Calculated properties

| Compound | Symmetry | Case | Functional | Result |
|---|---|---|---|---|
| CuPt₅(110) | P4/mmm, tetragonal | 3.9 Å film | r2SCAN | average nearest-neighbor distance ⟨d_NN⟩ 2.655 Å; height difference between the highest and lowest nuclei in the film 1.931 Å; smallest interatomic separation 2.598 Å |
| Sr2BiF2 | - | (101) film, about 8 Å thick (on the ordered crystal's own axes), with N for the outermost F | MS1 | theoretical electronic band gap 0.0 eV |